According to MACE-MPA-0 (machine-learned potential), rutile-type RuO₂ has a formation energy from the elements of -1.17 eV/atom. Experiment gives RuO2 (P42/mnm) a formation enthalpy of -305 kJ/mol.
At the DFT (r2SCAN) level, Li₂GeTe₃ (Imm2, orthorhombic) shows a mean atomic volume of 30.4 Å^3/atom.
At the DFT (PBEsol) level, ordered Zr₀.₅Ti₀.₅O₂ (I4̄m2, tetragonal) (m/n superlattice, m = 1, n = 1) shows a mean atomic volume of 12.8 Å^3/atom.
According to r2SCAN+rVV10, Ti2SeS (P-6m2) (1 + 1 superlattice) has a mean atomic volume of 15.8 Å^3/atom.
According to MACE-MPA-0 (machine-learned potential), Sn₂Sr₆O (P3̄m1, trigonal) has a formation energy from the elements of -1.00 eV/atom.
At the DFT (PBEsol) level, KNaCd2Bi2 (P-3m1) shows a mean atomic volume of 30.6 Å^3/atom.
At the r2SCAN-L level, Zn₂Sc₃Y₃N₂ (R3̄m, rhombohedral) (m/n superlattice, m = 2, n = 2) shows a calculated energy gap of 0.00 eV.
According to WC, IrFe₃ (P6₃/mmc, hexagonal) has a calculated energy gap of 0.00 eV.
According to PET-MAD-S 1.6 (machine-learned potential), LaCuAuGaGe (Imm2) (1 + 1 superlattice) has a Debye characteristic temperature from elastic data of 255.4 K.
At the DFT (PBEsol) level, CeSrN₂ (R3̄m, rhombohedral) shows a hole effective mass (harmonic mean over directions) of 0.889 m_e.
According to hybrid DFT (HSE06), BiLaLiNaSe₄ (Pm, monoclinic) (m/n superlattice, m = 2, n = 2) has a mean atomic volume of 26.3 Å^3/atom.
According to PET-OMat-S (machine-learned potential), CdY₃N (P4/mmm, tetragonal) has a bulk elastic modulus of 66 GPa.
According to PET-OMAD-S (machine-learned potential), AgYLi₂ (F4̄3m, cubic) has a mean atomic volume of 20.2 Å^3/atom.
According to HSE06+BSE, AlInGaScN₄ (Pm, monoclinic) (m/n superlattice, m = 1, n = 1) has a median of the energy distribution of optical transitions of 6.203 eV.
At the DFT (r2SCAN) level, BaSrMgZnSi2 (Pm) (2 + 2 superlattice) shows a formation energy from the elements of -0.43 eV/atom.
According to r2SCAN+rVV10, BaSrMg2Si2 (P4mm) has a D(E) averaged from about 0.4 eV below to about 0.4 eV above EF of 0.102 states/eV per atom.